Simulation summary

Crystal & Space group & Method & Remark & Highest phonon wavenumber at q = 0 (without LO–TO splitting) [cm-1] \\
\hline
Fe3PtNi2 & P4/mmm & SevenNet-0 (machine-learned potential) & without LO-TO splitting & 339 \\